DFT results

bare TiN(100), dicarbonyl(cyclopentadienyl)(ethyl)ruthenium adsorbed on a full inhibitor layer of butanethiol (bound by BuSH → C4H9S* + ½ H2; 5.6 per nm²), 1.78 nm² cell
functional: r2SCAN+rVV10
remark: its electronic state is in doubt; the reference layer relaxed to a lower form
smallest separation between an O atom of the molecule and an H atom of an inhibitor: 2.54 Å
height of the precursor's Ru relative to the undisturbed layer's topmost non-H atom: 3.7 Å
net Bader charge on the adsorbed molecule: -0.01 e